Crystal  Symmetry  System  Theory  Remark  Result
chalcopyrite copper aluminum sulfide  I-42d, No. 122  -  LDA  -  enthalpy of formation -0.93 eV/atom
A15 Nb3Ir  -  -  MN15-L  -  density of states within about 0.2 eV of the Fermi energy 0.706 states/eV per atom
Cd2SnZn2Te5  P1  Cm order with 37% unlike pairs  PET-MAD-S 1.6 (machine-learned potential)  -  average volume per atom 33.7 Å^3/atom
Mn7Sn  I4/mmm, No. 139  -  PBEsol  not the ground state; doubtful  average volume per atom 11.9 Å^3/atom
C5Cl3BrOS  P21/c  -  SevenNet-l3i5+D3(BJ) (machine-learned potential)  -  G_Hill 3.15 GPa; polycrystalline Young's modulus (Hill) 8.08 GPa; ν_H 0.283
RhCo3Ni2Ga6  I4/mmm, No. 139  -1.5% biaxial strain in the (110) plane  r2SCAN  -  magnetic moment 0.28 μ_B/atom
ScTiCu2Si2  P21/m, No. 11  -  PBEsol  -  density of states within about 0.4 eV of the Fermi energy 0.526 states/eV per atom
ScPd6Sb  P4/mmm  -  BLYP  doubtful: it includes the strain energy of another functional's geometry  enthalpy of formation -0.51 eV/atom
WPtS3Se  Pm, No. 6  -  LDA  -  density of states within about 0.2 eV of the Fermi energy 0.408 states/eV per atom
HfZr2CoNi2Al3  Amm2  +2% biaxial strain in the (001) plane  HSE06  -  density of states within about 0.2 eV of the Fermi energy 0.467 states/eV per atom; energy relative to the unstrained structure 7.858 meV atom⁻¹; average in-plane stress (σ_xx + σ_yy)/2 (tensile > 0) 4.071 GPa
PtTlSe  C2/m, No. 12  -  r2SCAN  -  average volume per atom 26.1 Å^3/atom
HgCdSSe  Cm, No. 8  -  r2SCAN  -  m_h* (harmonic average over directions) 0.133 m0
SnTaVS6  P312, No. 149  -  HSE06+D3(BJ)  -  calculated band gap 0.00 eV
Ca4Ni4Si3Ge  R3, No. 146  on the lattice of Ca4Pt4Si3Ge  PBEsol  -  density of states within about 0.4 eV of the Fermi energy 0.434 states/eV per atom
Sn2WMoS8  P3m1  -  r2SCAN+rVV10  -  calculated band gap 0.00 eV
cesium manganese tribromide  Pm-3m, No. 221  -  HSE06  doubtful  m_h* (harmonic average over directions) 0.836 m0
stannite Cu2HgSiTe4  I-42m  at 4 GPa  GW (G0W0@r2SCAN)  -  calculated band gap 0.76 eV
DySnO  P4/nmm, No. 129  -  MACE-MPA-0 (machine-learned potential)  not the ground state  average volume per atom 20.9 Å^3/atom
CrCoPt6  P4mm  -  HSE06  -  calculated band gap 0.00 eV
ZrTaV4  I212121, No. 24  -  PBEsol  -  average volume per atom 15.3 Å^3/atom
BaBiSe2F  P4/nmm  +1.5% uniaxial strain along [110], other dimensions held  r2SCAN  -  effective mass of electrons 0.16 m0
SrRuCoO6  P-31m, No. 162  -  r2SCAN  -  magnetic moment 0.48 μ_B/atom
rhombohedral S  R-3  at 1 GPa  r2SCAN+D3(BJ)  -  minimum optical phonon frequency ω_min at the Γ point (imaginary modes negative) 105.4 cm⁻¹
LaYRh2In4  C2/m, No. 12  at 1.5 GPa  PBEsol  -  average volume per atom 21.4 Å^3/atom
Mo7Ni  Im-3m, No. 229  on the lattice of Ta7Ni  PBEsol  -  density of states within about 0.2 eV of the Fermi energy 0.984 states/eV per atom; maximum local spin moment 0.000 Bohr magnetons
BiAgSeTe  R-3m  -  PBEsol  -  mass density 7.711 g/cm3; mean nearest-neighbour distance 2.845 Å; lattice parameter a 4.339 Å; unit-cell edge length c 41.47 Å; mean Bi-site bond distance (CN = 7) 3.211 Å
Cr3Mo3Si2  R-3, No. 148  -  CHGNet 0.3.0 (machine-learned potential)  -  average volume per atom 13.4 Å^3/atom
TaNb11  Immm, No. 71  +0.5% biaxial strain in the (010) plane  r2SCAN  -  lattice parameter a 4.685 Å; cell length b 9.313 Å; unit-cell edge length c 9.920 Å; mass density 9.231 g/cm3; mean nearest-neighbour distance 2.844 Å; minimum first-shell distance around Nb 2.836 Å
NiAu8  I4/mmm, No. 139  +1% uniaxial strain along [100]  PET-OMat-S (machine-learned potential)  -  average volume per atom 17.2 Å^3/atom
Mg2AuAlTe4  I-42m, No. 121  -  DD-r2SCANH  -  calculated E_g (direct) 2.291 eV
TaCoNi  Cmcm  -  PBEsol  -  minimum optical phonon frequency ω_min at the Γ point (imaginary modes negative) 115.9 cm⁻¹
Ag3Al4  R-3m, No. 166  -  PBEsol  -  average volume per atom 16.3 Å^3/atom